First-principles data

DFT-LDA run on Ge2SSe (space group Pmn21) finished: harmonic average of the effective mass of holes over crystal directions = 0.244 m0
DFT (PBEsol) run on CdZnSSe (space group Pmm2), uniaxial strain ε = +1.2% along [010] finished: harmonic average of the effective mass of holes over crystal directions = 0.232 m0, energy relative to the unstrained structure = 0.567 meV atom⁻¹, σ_uniaxial (tensile > 0) = 0.747 GPa
DFT (PBE) run on HfZrBr8 (space group P2) (remark: doubtful) finished: harmonic average of the effective mass of holes over crystal directions = 1.373 m0
r2SCAN meta-GGA run on YScInN3 (space group Cm), +1.5% shear, axes [001] and [010] finished: harmonic average of the effective mass of holes over crystal directions = 0.496 m0, energy relative to the unstrained structure = 1.110 meV atom⁻¹, τ_shear = 1.818 GPa
r²SCAN+rVV10 run on WMoS4 (space group C2/m), external pressure of 3 GPa finished: harmonic average of the effective mass of holes over crystal directions = 0.566 m0
DFT (PBE) run on BaSrIn2O5 (space group Cc), uniaxial strain ε = +0.5% along [100] (remark: doubtful) finished: harmonic average of the effective mass of holes over crystal directions = 0.766 m0
GLLB-SC run on Cs2LiGaH4F2 (space group C2/m), under uniaxial strain of +2% in the [001] direction, other dimensions fixed (remark: doubtful) finished: harmonic average of the effective mass of holes over crystal directions = 1.587 m0
DFT (PBEsol) run on PbSnI6, isolated sheet finished: harmonic average of the effective mass of holes over crystal directions = 1.197 m0
PBE+D3(BJ) run on laffittite (AgHgAsS3), +1% biaxial strain in (001), no Poisson relaxation (remark: doubtful) finished: harmonic average of the effective mass of holes over crystal directions = 1.225 m0
DFT (PBEsol) run on InGaAl2P4 (space group R3m), +1.5% uniaxial strain along [0001] finished: harmonic average of the effective mass of holes over crystal directions = 0.339 m0, energy relative to the unstrained structure = 2.046 meV atom⁻¹, σ_uniaxial (tensile > 0) = 2.074 GPa
GLLB-SC run on Cu3NbSe2S2 (space group Cmm2) finished: harmonic average of the effective mass of holes over crystal directions = 0.651 m0
DFT (PBE) run on PbSi4C5 (space group R3m) finished: harmonic average of the effective mass of holes over crystal directions = 0.610 m0
r2SCAN meta-GGA run on Nb2O5 (space group Pbam), +1% uniaxial strain along [010], other dimensions held (remark: doubtful: two programs disagree under PBEsol) finished: harmonic average of the effective mass of holes over crystal directions = 3.987 m0
DFT-LDA run on GaBP2 (space group R3m) (remark: doubtful: the gap is so narrow that the bands may be inverted) finished: harmonic average of the effective mass of holes over crystal directions = 0.261 m0
DFT (PBE) run on Pb2HfTiO6 (space group Pmm2) (remark: doubtful) finished: harmonic average of the effective mass of holes over crystal directions = 0.512 m0
DFT (PBE) run on Ga3Al2P5 (space group I-4m2), constrained to the Ga3Al2As5 lattice finished: harmonic average of the effective mass of holes over crystal directions = 0.192 m0
DFT-LDA run on MgS (space group P63mc), +2% biaxial strain in the (0001) plane, other dimensions held finished: harmonic average of the effective mass of holes over crystal directions = 0.638 m0, energy relative to the unstrained structure = 7.397 meV atom⁻¹, avg. in-plane stress (+ = tension) = 2.549 GPa
DFT (PBEsol) run on YScAlN3 (space group Imm2), -1.2% uniaxial strain along [001] finished: harmonic average of the effective mass of holes over crystal directions = 0.410 m0, energy relative to the unstrained structure = 2.004 meV atom⁻¹, σ_uniaxial (tensile > 0) = -4.622 GPa
DFT (PBE) run on GeSi4C5 (space group I-4), constrained to the SnSi4C5 lattice finished: harmonic average of the effective mass of holes over crystal directions = 0.452 m0
DFT (PBEsol) run on InGa2AlAs4 (space group P-4m2), under uniaxial strain of -3.6% in the [100] direction, other dimensions fixed finished: harmonic average of the effective mass of holes over crystal directions = 0.086 m0, energy relative to the unstrained structure = 12.69 meV atom⁻¹, σ_uniaxial (tensile > 0) = -4.844 GPa
PBE+D3(BJ) run on GeSiO4 (space group C2), uniaxial strain ε = -1.5% along [001] (remark: doubtful) finished: harmonic average of the effective mass of holes over crystal directions = 8.873 m0
DFT (PBE) run on PbZn3S4 (space group R3m), on the lattice of PbCd3S4 finished: harmonic average of the effective mass of holes over crystal directions = 0.616 m0
r2SCAN meta-GGA run on BaSrO2 (space group R-3m) finished: harmonic average of the effective mass of holes over crystal directions = 1.137 m0
r2SCAN meta-GGA run on MgZn3O4 (space group Pmm2), under uniaxial strain of +1.6% in the [100] direction, other dimensions fixed (remark: doubtful) finished: harmonic average of the effective mass of holes over crystal directions = 0.702 m0
GLLB-SC run on Sr2SnTiO6 (space group Fm-3m), external pressure of 15 GPa (remark: doubtful) finished: harmonic average of the effective mass of holes over crystal directions = 1.297 m0
GFN1-xTB (tight binding) run on ZrPtS2Se2, isolated sheet (remark: doubtful: this method may have relaxed the cell to another structure than the given one) finished: harmonic average of the effective mass of holes over crystal directions = 1.413 m0
r²SCAN+D4 run on Sb2O3 (space group Fd-3m) finished: harmonic average of the effective mass of holes over crystal directions = 2.146 m0
DFT (PBEsol) run on Pb3Ti2O7 (space group I4/mmm), constrained to the Pb3Zr2O7 lattice (remark: doubtful) finished: harmonic average of the effective mass of holes over crystal directions = 0.656 m0
DFT-LDA run on W3MoS8 (space group Imm2) finished: harmonic average of the effective mass of holes over crystal directions = 0.646 m0
DFT (PBEsol) run on SnSi3C4 (space group P-43m), (111) plane strained biaxially by -1% finished: harmonic average of the effective mass of holes over crystal directions = 0.592 m0, energy relative to the unstrained structure = 3.736 meV atom⁻¹, avg. in-plane stress (+ = tension) = -5.165 GPa
DFT (PBE) run on NaCa2LaTi4O12 (space group P-42m), (100) plane strained biaxially by -0.8% finished: harmonic average of the effective mass of holes over crystal directions = 1.786 m0, energy relative to the unstrained structure = 1.683 meV atom⁻¹, avg. in-plane stress (+ = tension) = -2.905 GPa
DFT (PBEsol) run on Cd2SSe (space group R3m) finished: harmonic average of the effective mass of holes over crystal directions = 0.190 m0